DFT results

With r2SCAN meta-GGA, we obtain for S substituting for O (S_O) in monoclinic hafnium oxide in P2₁/c (O site surrounded by 3 Hf atoms averaging 2.08 Å away, m_tot(q = +5) = 1 μB, m_tot(q = +4) = 0 μB) (remark: it has rearranged away from the named sites; one charge is never the lowest (negative U); the same atoms are lower as another defect; an unsure charge correction; one charge would lose its carrier to a band; the host also self-traps holes; such energies were too low in their lab check) a vertical photoionization energy (hole release from charge +5) of 0.88 eV.